Crystal & Case & Functional & Remark & Result \\
\hline
the C54 TiSi2(001) / one sheet of h-BN / C54 TiSi2(001) junction & listed from the bottom up, matched at 1:4:1 surface cells, strained by up to 2.8%, each crystal's close-packed rows turned from the last one's by 29° then 29°, with a the shortest axis and c the longest, taking the sheet's zigzag rows & rev-vdW-DF2 & the same calculation in r2SCAN missed its lab check; an idealized interface & work of adhesion (between the h-BN and the upper TiSi2) 0.56 J/m² \\
W-terminated WC-type WC(0001) / bcc Mo(110) junction & listed bottom to top, 14:15 surface-cell match, strain ≤ 1.1%, close-packed rows parallel & RPBE & the same calculation in r2SCAN missed its lab check; an idealized interface & adhesion energy of molybdenum on WC 4.80 J/m² \\